At the GGA-PBEsol level, lead dibromide (PbBr2) [#136] ((001) biaxial strain, ε∥ = +1%, ε⊥ = 0) shows an avg. NN distance rNN of 3.020 Å, a shortest bond length from Br to its first coordination sphere of 3.020 Å and a longest Br bond length in the first coordination shell of 3.029 Å.
According to GGA-PBE, intermetallic W6PtAl [#200] ((001) biaxial strain, ε∥ = +1.5%, ε⊥ = 0) has an avg. NN distance rNN of 2.580 Å, a shortest bond length from W to its first coordination sphere of 2.476 Å and a longest W bond length in the first coordination shell of 3.114 Å.
According to LDA, VSbO5 [Amm2] (+6.75% shear strain between [001] and [010]) (remark: doubtful) has an avg. NN distance rNN of 1.801 Å and a shortest bond length from Sb to its first coordination sphere of 1.858 Å.
At the GGA-PBEsol level, lanthanum scandium mercury carbide (La3Sc3Hg2C2) [#115] (constrained to the La3Sc3Tl2C2 lattice) shows an avg. NN distance rNN of 2.548 Å and an average nearest-neighbor distance at the 12-coordinate Hg site of 3.426 Å.
According to GGA-PBEsol, intermetallic NbTa3 [#10] (constrained to the NbMo3 lattice) has an avg. NN distance rNN of 2.726 Å and an average nearest-neighbor distance at the 8-coordinate Ta site of 2.740 Å.
At the GGA-PBE level, cobalt platinum silicide (Co2PtSi6) [#71] (constrained to the Co2NiSi6 lattice) shows an avg. NN distance rNN of 2.286 Å and an average nearest-neighbor distance at the 8-coordinate Pt site of 2.428 Å.
According to GGA-PBEsol, a sheet of GeSc2Te4 (+2.4% uniaxial strain along a shortest lattice vector) has an avg. NN distance rNN of 2.861 Å, a thickness between the outermost atoms of 10.19 Å, a shortest bond length from Te to its first coordination sphere of 2.810 Å, a longest Te bond length in the first coordination shell of 3.055 Å and a lateral strain ε_lat (in-plane) of -0.524 %.
According to LDA, CsBa2PI2 [#187] (constrained to the CsBa2PBr2 lattice) has an avg. NN distance rNN of 3.272 Å and an average nearest-neighbor distance at the 6-coordinate I site of 3.480 Å.
According to rev-vdW-DF2, TiHfSe4 [P-3m1] (on the lattice of TiPtSe4) has an avg. NN distance rNN of 2.602 Å and an average nearest-neighbor distance at the 6-coordinate Hf site of 2.641 Å.
At the r²SCAN level, LaYH6O6 [P-6] (+2.4% biaxial strain in the (0001) plane, other dimensions held) shows an avg. NN distance rNN of 1.187 Å, a shortest bond length from La to its first coordination sphere of 2.559 Å and a longest La bond length in the first coordination shell of 2.601 Å.
At the r2SCAN+rVV10 level, AlB3N2As2 [#156] (constrained to the AlB3N2P2 lattice) shows an avg. NN distance rNN of 1.890 Å and an average As-site bond length (first coordination sphere) of 2.617 Å.
At the GGA-PBE level, Pd4GeSi3 [#146] (constrained to the Co4GeSi3 lattice) shows an avg. NN distance rNN of 2.376 Å and an average nearest-neighbor distance at the 13-coordinate Pd site of 2.571 Å.
At the r²SCAN level, VPtSi [F-43m] (on the lattice of VCoSi) shows an avg. NN distance rNN of 2.330 Å and an average nearest-neighbor distance at the 8-coordinate Pt site of 2.330 Å.
At the GGA-PBEsol level, CdSnSSe [R3m] (on the lattice of PbSnSSe) shows an avg. NN distance rNN of 2.752 Å and an average nearest-neighbor distance at the 6-coordinate Cd site of 2.913 Å.
At the r²SCAN level, zirconium diarsenide (ZrAs2) [#62] (shear strain of +6.75% between the [100] and [010] directions) shows an avg. NN distance rNN of 2.653 Å, a shortest bond length from Zr to its first coordination sphere of 2.732 Å and a longest Zr bond length in the first coordination shell of 2.980 Å.
According to GGA-PBE, B2 AuZn ((001) biaxial strain, ε∥ = +2%, ε⊥ = 0) has an avg. NN distance rNN of 2.799 Å, a shortest bond length from Zn to its first coordination sphere of 2.799 Å and a longest Zn bond length in the first coordination shell of 2.799 Å.
According to GGA-PBE, BaMoO3 [Pm-3m] (on the lattice of BaBiO3) has an avg. NN distance rNN of 2.394 Å and an average nearest-neighbor distance at the 6-coordinate Mo site of 2.211 Å.
At the GGA-PBEsol level, yttrium gadolinium copper oxide (YGdCuO4) [#63] (constrained to the LaGdCuO4 lattice) shows an avg. NN distance rNN of 2.137 Å and an average nearest-neighbor distance at the 8-coordinate Y site of 2.490 Å.
According to GGA-PBEsol, magnesium zinc oxide (Mg3Zn2O5) [#166] (shear strain of +1.12% between the [1-100] and [11-20] directions) has an avg. NN distance rNN of 2.107 Å, a shortest bond length from Mg to its first coordination sphere of 2.093 Å and a longest Mg bond length in the first coordination shell of 2.123 Å.
According to GGA-PBEsol, AlB2-type yttrium disilicide (remark: doubtful) has an avg. NN distance rNN of 2.585 Å and an average nearest-neighbor distance at the 3-coordinate Si site of 2.353 Å.
According to GGA-PBEsol, platinum palladium nickel silicide (PtPd2NiSi4) [#6] ((001) biaxial strain, ε∥ = +1.5%, ε⊥ = 0) has an avg. NN distance rNN of 2.390 Å, a shortest bond length from Si to its first coordination sphere of 2.361 Å and a longest Si bond length in the first coordination shell of 2.896 Å.
At the PBE+D3(BJ) level, InGa3Se2S2 [#156] ((0001) biaxial strain, ε∥ = +3.6%, ε⊥ = 0) shows an avg. NN distance rNN of 2.497 Å, a shortest bond length from Se to its first coordination sphere of 2.517 Å and a longest Se bond length in the first coordination shell of 2.521 Å.
According to GGA-PBE, scandium aluminum nitride (Sc5Al3N8) [#6] ((001) biaxial strain, ε∥ = -2.4%, ε⊥ = 0) has an avg. NN distance rNN of 2.109 Å, a shortest bond length from Al to its first coordination sphere of 2.020 Å and a longest Al bond length in the first coordination shell of 2.166 Å.
At the GGA-PBE level, SnSi4C5 [#119] (shear strain of +2.25% between the [110] and [001] directions) shows an avg. NN distance rNN of 1.926 Å, a shortest bond length from Sn to its first coordination sphere of 2.127 Å and a longest Sn bond length in the first coordination shell of 2.144 Å.